Computed values

With PBEsol ΔSCF on r2SCAN+rVV10 geometries, we obtain for an N atom (in C8H24N4Zr; bonded to 2 C and Zr; one of 2 alike) of reacted Zr(NMe2)4 (split into C4H12F2N2Zr (with F2 from the slab, with no bond to the surface) and 2 × C2H6N (on Si)) on 2×1-reconstructed Si(100) slab with both atoms of every dimer singly F-terminated (0.85 nm⁻² coverage) (remark: its lab check passed, but had no case like this; other products may be lower) a BE(N 1s) relative to E_vac of the surface prior to adsorption (single-line experimental calibration) of 403.30 eV.
With DFT (r2SCAN), we obtain for Ir on Zr's site in monoclinic ZrO2 [P21/c] (net spin 0 μB at charge -1 and 1 μB at charge -2) (remark: one charge is never the lowest (negative U); this method missed its lab check) a (−1/−2) CTL above the VBM of 3.69 eV and a (−1/−2) CTL below the CBM of 0.47 eV.
Calculations on the band of the Zr-O stretch of OH bonded to Hf and Zr (mixed with the bend of OH bonded to Hf and Zr; one mode per cell) at the reacting site after the step O-H* + ZrCl4 → O-ZrCl3* + HCl on hydroxylated monoclinic HfO2(-111), with 2.3 terminal OH and 2.3 bridging OH per nm² (1.3 nm² cell) with rev-vdW-DF2 (remark: such values missed their lab check in r2SCAN+rVV10; the product may have lower forms; less sure, as it couples to atoms that were held) yield a harmonic frequency ω of 584 cm-1.
Calculations on a C atom (bonded to 3 H and C; one of 3 alike) of intact adsorbed (3-aminopropyl)triethoxysilane on Ru(0001), with a quarter layer of O in hcp hollows (2×2) (coverage 0.57 per nm²) with r2SCAN on r2SCAN+rVV10 geometries yield a ground-state Bader charge of C of 0.01 e and an initial-state C 1s CLS range over like atoms (max − min) of 0.41 eV.
With harmonic transition-state theory on RPBE//rev-vdW-DF2, we obtain for the NbSi₂(10-12) surface reaction SiH₂I₂* → SiH₂I* + I* (Si-terminated slab, 13.7 at./nm² of preadsorbed Si) (1.53 nm² of surface per periodic cell) (remark: the layer has a lower arrangement that the search missed) a log10 of the reaction probability per gas-surface collision at 300 °C of -11.1.
Calculations on an O atom (neighbours Zn at 1.83 Å (which has 4 O), Zn at 1.86 Å (4 O), Zn at 1.91 Å (4 O); 2.74 Å from the defect) at an O vacancy (charge +2; the missing O was bonded to 1 Ga and 2 Zn; nearest metals Ga at 2.4 Å, Zn at 2.7 Å, Zn at 2.7 Å, Zn at 2.7 Å and Zn at 2.8 Å) in amorphous Ga-Zn oxide (Ga:Zn = 1:5) (1 eV broadening, energy scale calibrated to ZnO's measured peak) with r2SCAN with a full core hole (remark: not checked against measurements; a learned potential made the glass) yield a cross section at the 1st of 2 maxima in the O K-edge NEXAFS spectrum of 0.96 Mb and a maximum cross-section σ_max of O K-edge absorption peak 2 of 2 of 0.47 Mb.
Calculations on the intermediate in the aqueous cleavage of the Ge-Si bond of Ge(SiH3)3-SiH3 (a cluster model of SiGe) by water (helped by NH3) (3 further explicit waters, etchant at 1 mol/L, direct path with no adduct; at this point: with the bond broken and a new group on the center) with B3LYP-D4/C-PCM yield a germanium–silicon separation along the bond to the leaving group of 4.174 Å, a Ge–O bond distance (new bond) of 1.853 Å and an angle between the newly bound group and the leaving group at the reaction center of 48 degrees.
Calculations on an interstitial H atom complexed with a C atom occupying an O lattice site in HZO (HfZrO₄) [Pc] (at an O site coordinated by 2 Hf and 2 Zr (mean distance 2.19 Å), magnetic moment 1 μB in charge state 0 and 0 μB in charge state -1, metastable configuration in charge state 0) with HISS (remark: one charge is never the lowest (negative U); such values missed their lab check) yield a reorganisation energy λ for q = 0, starting at the q = -1 equilibrium geometry of 1.11 eV, a Huang–Rhys factor for lattice relaxation after the charge-state change -1 → 0, evaluated in charge state 0 of 30, an effective mode energy in charge state 0, one-dimensional 0/-1 configuration coordinate of 31 meV, a reorganisation energy λ for q = -1, starting at the q = 0 equilibrium geometry of 1.17 eV, a Huang–Rhys factor for lattice relaxation after the charge-state change 0 → -1, evaluated in charge state -1 of 31 and an effective mode energy in charge state -1, one-dimensional 0/-1 configuration coordinate of 32 meV.
With r2SCAN-D4/SMD//B3LYP-D4 with 12 explicit outer waters, we obtain for the aqueous equilibrium [WO3(OH)]⁻ + C6H6O ⇌ [WO2(C6H5O)(OH)2]⁻ (ligand, in any protonation state: phenolate) (remark: not checked against measurements, and ωB97M-V/SMD's mean absolute error on binding constants is 2.5 log units) a log K at 25 °C of -2.5.
Calculations on gaseous SiH(OH) (name: hydrido(hydroxo)silicon) with binary-encounter-Bethe (BEB) theory on G0W0 levels//ωB97X-D3(BJ) (remark: this method missed its lab check) yield a maximum total electron-impact ionization cross section of 5.92 Å².
With LAK on r2SCAN geometries, we obtain for an In atom (bonded to 5 O; 4.00 Å from the defect) at interstitial H (charge -1; as a hydroxyl; nearest metals In at 2.6 Å, In at 2.6 Å, In at 2.7 Å, In at 2.8 Å and In at 3.1 Å) in amorphous In-Ga-Zn oxide (In:Ga:Zn = 10:1:1) (remark: such values missed their lab check, which had only other elements; a learned potential made the glass; it may ionize in a larger cell; metals trap two of the electrons, and in HSE06 such forms are almost never as stable as charge +1) a nuclear quadrupole interaction constant C_Q(¹¹⁵In) of 259 MHz.
With r2SCAN+rVV10//rev-vdW-DF2, we obtain for the reaction HfH(cyclo[CCHCHCHCH])(NH)* → HfH(NH)* + cyclo[CCHCHCHCH]* on Hf/N-terminated HfN(100) (remark: this method puts whole depositions too far uphill) a ΔEr (each adsorbed species calculated separately) of 1.53 eV.
Calculations on splitting of CCHCHCCHC* into CCHCHC* + CHC* on the mixed aluminum/ruthenium-terminated RuAl(110) surface with r2SCAN+rVV10//rev-vdW-DF2 (remark: the same calculation in rev-vdW-DF2 missed its lab check; the slab's lower magnetic state isn't used) yield an intrinsic activation energy of the surface step, from the adsorbed reactant of 1.24 eV.
With r2SCAN+rVV10//rev-vdW-DF2, we obtain for H atom adsorbed on Rh(111) precovered with 1.9 methylcyclopentadienyl (MeCp) groups per nm² (1.57 nm² of surface per periodic cell) (remark: the same calculation in rev-vdW-DF2 missed its lab check on clean surfaces; the slab's lower magnetic state isn't used; the clean surface's cell may differ in width) an E_ads − E_ads(clean surface), positive if weaker of 0.03 eV.
Calculations on a Zn atom (neighbours O at 1.89, 1.97, 2.01 and 2.02 Å; nearest metal Zn at 2.80 Å; 3.1 Å from the defect) at interstitial H (charge +1; as a hydroxyl; nearest metals Ga at 2.4 Å, Zn at 2.4 Å, Zn at 2.5 Å, Zn at 2.9 Å and Zn at 3.0 Å) in amorphous GaZnO_x (Ga/Zn = 1/2) with LAK ΔSCF on r2SCAN geometries (remark: not checked against measurements; a learned potential made the glass; includes a lasting rearrangement of the glass; without the cell's charged background, about 0.2 eV higher per unit of positive charge) yield a Zn 2p chemical shift in binding energy, referenced to the average of all Zn sites in the defect-free film of 0.00 eV.
Calculations on a gain peak (mostly the scissor of CH2 bonded to two Mo and N) in the infrared difference spectrum (after less before, reacting groups only, field normal to the surface, 20 cm-1 line width) of the step NMe2* → MeN=CH2* + H* (earlier: NMe2 is adsorbed alone) on uncovered (110) face of molybdenum (cell covering 1.1 square nanometres) with r2SCAN+rVV10 (remark: such values missed their lab check in r2SCAN+rVV10; the product may have lower forms) yield a harmonic frequency ω of 1436 cm-1.
With hybrid DFT (HSE06), we obtain for a Sc atom occupying an Al lattice site in α-aluminum oxide [R-3c] (q = -1, 1 unpaired spin) a Sc–O distance (4th nearest O atom) of 2.17 Å, a Sc–O stretching force constant for the 4th nearest O atom of 5.2 eV/Å², a Sc–O distance (5th nearest O atom) of 2.18 Å, a Sc–O stretching force constant for the 5th nearest O atom of 5.9 eV/Å², a Sc–O distance (6th nearest O atom) of 2.20 Å and a Sc–O stretching force constant for the 6th nearest O atom of 5.3 eV/Å².
With optB88-vdW//rev-vdW-DF2, we obtain for the reaction Al(iPr-amd)(C2H5)* → Al(iPr-amd)* + C2H5* on Al/Cu-terminated η2-CuAl(001) (axes b < c < a) (iPr-amd: N,N'-diisopropylacetamidinate) (remark: this method puts whole depositions too far uphill) a ΔEr (each adsorbed species calculated separately) of 0.67 eV.
Calculations on a surface In atom (bonded to 3 P, and to Si of the adsorbate; 0.2 Å below the adsorbate-free surface's top heavy atom) beside the adsorbed product of the step Si2Cl6 → SiCl3* + SiCl3* (SiCl3 = trichlorosilyl) on bare InP(110) (coverage 0.68 per nm²) with r2SCAN+rVV10 (remark: the product may have lower forms) yield a min. In-P bond distance of 2.53 Å, a length of the longest indium–phosphorus bond of 2.69 Å and a surface–adsorbate In–Si bond length of 2.62 Å.
Calculations on a Sr atom occupying a La lattice site in rhombohedral perovskite LAO with DFT (r2SCAN) yield an unpaired electron count at charge 0 of 1 and an unpaired electron count at charge -1 of 0.0.
Calculations on a Si dangling bond (backed by two Si and one Ge, a centre of the Pb family) near the interface of SiO2 on Si0.5Ge0.5(001) strained to Si (0.9 Å into the Si0.5Ge0.5 from interface 1, total charge 0, reaction: Si• + HF → Si-F + H) with HISS (remark: one path at one site in one model; an end point may not be fully relaxed; not checked against measurements) yield a reaction energy referenced to isolated reactants, with the products fully separated of 0.22 eV.
Calculations on an additional iridium atom in the amorphous LaAlO₃ matrix (q = +2, midgap Fermi level, mean over the most stable site in each supercell) with r2SCAN+rVV10 on r2SCAN geometries (remark: not checked against measurements; a learned potential made the glass) yield a dissolution energy relative to bulk Ir of 3.06 eV and a solution energy referenced to the isolated Ir atom of -4.52 eV.
With DFT (r2SCAN), we obtain for an Er atom occupying an Al lattice site in yttrium aluminum garnet (Y₃Al₅O₁₂) (16a site, CN = 6 (O), d_avg = 1.92 Å) an erbium Bader net charge at a total defect charge of 0 of 2.16 e.
With r2SCAN+rVV10//rev-vdW-DF2, we obtain for atomic H adsorbed on Co/Si-terminated CoSi(100) precovered with 3.4 CO per nm² (1.17 nm² cell) (remark: the same calculation in rev-vdW-DF2 missed its lab check on clean surfaces; the slab's lower magnetic state isn't used) an energy of formation from H₂(g) of -0.27 eV and an E_ads − E_ads(clean surface), positive if weaker of 0.02 eV.